{"formula": "bare monoclinic-phase HfO2 (001) substrate", "case": "F atom (bonded to C, and to Hf of the surface; F-C 1.48 Å, F-surface Hf 2.35 Å) of intact adsorbed hexafluorobutadiene, surface coverage 0.95 nm⁻²", "xc": "PBEsol ΔSCF on r2SCAN+rVV10 geometries", "remark": "its lab check passed, but had no case like this; the surface is metastable, as it has a lower form; at best metastable, as a reacted form is lower; a bond of the surface opens", "core-level F 1s binding energy (from the vacuum level of the adsorbate-free surface, calibrated to one measured line) [eV]": 692.39}
{"formula": "Si(100)-(2×1) with two H atoms per dimer, one at each end", "case": "F atom (in C5HCuF6O2; bonded to C; one of 6 alike) of the adsorbed product of the step Si-H* + Cu(hfac)2 → Si-Cu(hfac)* + Hhfac, surface coverage 0.85 nm⁻²", "xc": "PBEsol ΔSCF on r2SCAN+rVV10 geometries", "remark": "its lab check passed, but had no case like this; the product may have lower forms", "core-level F 1s binding energy (from the vacuum level of the adsorbate-free surface, calibrated to one measured line) [eV]": 692.66}
{"formula": "Ir(111) surface with a 1/4 ML (2×2) oxygen overlayer in fcc hollow sites", "case": "F atom (bonded to Ti; one of 2 alike) of intact adsorbed TiF4, surface coverage 0.98 nm⁻²", "xc": "r2SCAN ΔSCF on r2SCAN+rVV10 geometries", "remark": "its lab check passed, but had no case like this; partly dissociated, with a bond stretched by over 18%; a bond of the surface opens", "core-level F 1s binding energy (from the Fermi level, calibrated to one measured line) [eV]": 683.03}
{"formula": "bare, unpassivated (110) GaAs", "case": "F atom (bonded to C; 2.3 Å above the adsorbate-free surface's top heavy atom; one of 3 alike) of intact adsorbed hexafluoroacetylacetone (enol), surface coverage 0.74 nm⁻²", "xc": "PBEsol ΔSCF on r2SCAN+rVV10 geometries", "remark": "its lab check passed, but had no case like this", "core-level F 1s binding energy (from the vacuum level of the adsorbate-free surface, calibrated to one measured line) [eV]": 692.58}
{"formula": "bare AlN(10-10)", "case": "F atom (bonded to C; F-C 1.34 Å; one of 6 alike) of intact adsorbed octafluorocyclobutane, coverage 1.08 per nm²", "xc": "PBEsol ΔSCF on r2SCAN+rVV10 geometries", "remark": "its lab check passed, but had no case like this; less sure, as electrons probably drifted into a level that the hole pulls down", "core-level F 1s binding energy (from the vacuum level of the adsorbate-free surface, calibrated to one measured line) [eV]": 694.08}
{"formula": "bare, unpassivated (111) Cu2O", "case": "F atom (bonded to 2 Cu of the surface) of reacted NF3 (split into NO (with O from the slab, with no bond to the surface) and 3 × F (on Cu)), surface coverage 0.81 nm⁻²", "xc": "r2SCAN ΔSCF on r2SCAN+rVV10 geometries", "remark": "its lab check passed, but had no case like this; another termination may be more stable; the surface is metastable, as it has a lower form; includes a rearrangement of the slab; other products may be lower; less sure, as electrons probably drifted into a level that the hole pulls down", "core-level F 1s binding energy (from the vacuum level of the adsorbate-free surface, calibrated to one measured line) [eV]": 687.63}
{"formula": "bare, unpassivated (10-10) GaN", "case": "F atom (bonded to W; F-W 1.95 Å; one of 2 alike) of intact adsorbed WF6, surface coverage 1.01 nm⁻²", "xc": "HSE06 ΔSCF on r2SCAN+rVV10 geometries", "remark": "its lab check passed, but had no case like this; partly dissociated, with a bond stretched by over 18%; less sure, as electrons probably drifted into a level that the hole pulls down", "core-level F 1s binding energy (from the vacuum level of the adsorbate-free surface, calibrated to one measured line) [eV]": 689.77}
{"formula": "Si0.5Ge0.5(100)-(2×1), with one Cl on each dimer atom", "case": "F atom (in FN; bonded to N) of reacted NF3 (split into FN (on Ge and Si), F (on Si) and F (on Ge)), coverage 0.82 per nm²", "xc": "r2SCAN ΔSCF on r2SCAN+rVV10 geometries", "remark": "one random arrangement of the alloy; other products may be lower; less sure, as electrons probably drifted into a level that the hole pulls down", "core-level F 1s binding energy (from the vacuum level of the adsorbate-free surface, calibrated to one measured line) [eV]": 690.95}